- Sr2PbHfSi2O10 (space group P-1): DFT-HSE06 calculated band gap 4.09 eV
- BeZn₂Si₃As₆ (space group Pna2₁, #33): DFT-r2SCAN density 4.52 g cm⁻³, decomposition energy ΔEd (compound minus competing phases) 18 meV/atom, atomization energy per atom 3.43 eV atom⁻¹
- Co₄PtB₃ (space group I4/mcm, #140): DFT-r2SCAN calculated band gap 0.00 eV
- AlSiTe₃ (space group R3̄, #148): HSE06+D3 calculated smallest direct band-gap energy Eg,dir 1.80 eV, calculated fundamental gap including spin–orbit effects 1.51 eV, density 5.44 g cm⁻³, decomposition energy ΔEd (compound minus competing phases) -67 meV/atom
- Pt₂Ga₃ (space group P3̄m1, #164): DFT-r2SCAN V/N 16.4 Å³ per atom
- Ba2Cu2ThS5 (space group C2/m), (10-1) surface: DFT-r2SCAN surface formation energy 0.40 J/m²
- AgRhP2O7 (space group P21/c): r2SCAN+D4 V/N 11.6 Å³ per atom
- NaAlSe₂ (space group C2/c, #15): r2SCAN+rVV10 formation energy -1.21 eV atom⁻¹
- Ca₃V₂O₈ (calcium orthovanadate) (space group R3̄m, #166), (101̄1)-oriented surface: r2SCAN+rVV10 (remark: perhaps lowered by a distortion) surface formation energy 0.82 J/m²
- Cu₂CdSiTe₄ (space group I4̄, #82): DFT-HSE06 net magnetization 0.00 μB/atom
- Gd₃CuO₆(11̄0) surface (space group P1̄, #2): DFT-r2SCAN IP 5.83 eV
- PdTi₂AsTe₂(011̄5) surface (space group R3̄m, #166): DFT-r2SCAN surface formation energy 0.36 J/m²
- HfTiB₄ (space group P6/mmm, #191): DFT-r2SCAN modulus of rigidity 259 GPa, E-modulus 582 GPa
- Cs₂GaAlSe₄ (space group C2/c, #15): the study of doping limits (r2SCAN, against HSE06's band edges) p-type doping limit relative to the valence band maximum -0.16 eV, n-type doping limit below the conduction band minimum 0.27 eV
- CaSnTe₂ (space group R3̄m, #166), hydrogen in an interstitial position: r2SCAN+rVV10, against HSE06's band edges donor level below the CBM 1.22 eV, acceptor energy level EA measured from the top of the valence band 0.30 eV, depth of the defect's deepest level from the nearer band edge 0.30 eV, formation energy of interstitial H⁺ with the Fermi level at the valence band maximum 1.72 eV
- Li₄Ca₃Si₂N₆ (space group C2/c, #15): r2SCAN+U ΔSCF, scaled to measurement est. first 4f-to-5d transition energy of Ce(III) in absorption 1.58 eV
- NbGa₂Al(101) surface (space group I4/mmm, #139): DFT-r2SCAN surface formation energy 1.67 J/m²
- o-triiron boride(011) surface: RPBE ΔE_N (RPBE) -0.34 eV
- Li₂LaAlTe₄ (space group I4̄2m, #121): the study of doping limits (r2SCAN+rVV10, against HSE06's band edges) n-type doping limit below the conduction band minimum 0.48 eV
- BaSr₆GdMg₈O₁₆ (space group Pm, #6): DFT-r2SCAN calculated band gap 0.00 eV
- Mg₃HgO₂F₄ (space group C2/m, #12): DFT-r2SCAN modulus of rigidity 20 GPa, E-modulus 54 GPa
- CaGaAlSi (space group Cmcm, #63): DFT-r2SCAN calculated band gap 0.00 eV
- Be₂Sn₃Se₃S₃Cl₄(102̄) surface (space group P2/m, #10): DFT-r2SCAN surface formation energy 0.14 J/m²
- LiGdAg₇Hg₁₆Ga₇S₃₂ (space group P4̄2m, #111): DFT-r2SCAN formation energy -0.48 eV atom⁻¹